Calculated properties

With DFT-PBE, we obtain for Ti2Ag [I4/mmm] a density of states within about 0.4 eV of the Fermi level of 0.791 states/eV per atom.